Calculated properties

Q: What does r2SCAN give for Ca3Si (Pnma)?
A: The zz component of the Si electric-field-gradient tensor in its principal axis system is -1.41 ×10²¹ V/m² and the EFG asymmetry (Si) is 0.65.

Q: What does r²SCAN+rVV10 give for tetragonal Ca2K2CsCl7 (I4/mmm)?
A: The zz component of the Cs electric-field-gradient tensor in its principal axis system is 1.42 ×10²¹ V/m², the EFG asymmetry (Cs) is 0.00, the size of the Cs NMR quadrupolar coupling CQ is 0.118 MHz, the position of the highest-frequency peak in the cesium NQR spectrum is 0.025 MHz, the zz component of the K electric-field-gradient tensor in its principal axis system is -1.43 ×10²¹ V/m² and the EFG asymmetry (K) is 0.00.

Q: What does r²SCAN+U give for β-Cr2CaO4?
A: The zz component of the Ca electric-field-gradient tensor in its principal axis system is 1.43 ×10²¹ V/m², the EFG asymmetry (Ca) is 0.95, the size of the Ca NMR quadrupolar coupling CQ is 1.41 MHz and the position of the highest-frequency peak in the calcium NQR spectrum is 0.273 MHz.

Task: estimate the r²SCAN+rVV10 result for tetragonal GaRhBa (P4/nmm).
Answer: zz component of the Ga electric-field-gradient tensor in its principal axis system -1.44 ×10²¹ V/m², EFG asymmetry (Ga) 0.00, size of the Ga NMR quadrupolar coupling CQ 5.95 MHz and position of the highest-frequency peak in the gallium NQR spectrum 2.97 MHz